Computed values

Formula, Space group, Case, Theory, Result
tetragonal AlHf2(310), "I4/mcm, no. 140", -, r2SCAN, electron work function 3.95 eV
tetragonal CrCu2S4(001), "P-42m, no. 111", non-spin-polarized, r2SCAN+rVV10, surface energy per unit area 0.17 J/m²